Formula, Space group, Case, Theory, a-axis phonon thermal conductivity κ_ph [W m⁻¹ K⁻¹], Lattice thermal conductivity along the b axis [W m⁻¹ K⁻¹], LTC along the c-axis [W m⁻¹ K⁻¹]
Al5As3Se3, Pmm2, at T = 300 K, DFT-r2SCAN, 24, 9.7, 14